Computed values

With DFT-r2SCAN, we obtain for BaPt2P2 in I4/mmm a minimum platinum–phosphorus bond distance d_min of 2.41 Å and a minimum barium–platinum bond distance d_min of 3.32 Å.